DFT results

According to r²SCAN with HSE06 band edges, vanadium replacing magnesium in ordered Mg0.25Zn0.75Se (space group P-43m, No. 215) (atomically ordered alloy) (remark: a further charge may be stable; this method missed its lab check) has a most positive stable charge of 1 e and a q_min (lowest stable charge state) of 0.00 e.